First-principles data

r2SCAN+rVV10 gives an O atom (in HO3Ru; bonded to Ru, and to Ge of the surface) of reacted RuO4 (split into GeHO3Ru (with GeH from the slab, on Ge) and O (on Ge)) on Ge(100)-(2×1), with one H on each dimer atom (coverage 0.78 per nm²) (remark: other products may be lower) a bond length d(O-Ru) of 1.91 Å, an oxygen–germanium bond distance to the surface of 1.85 Å and a vertical position with respect to the top non-H surface atom prior to adsorption of 1.6 Å.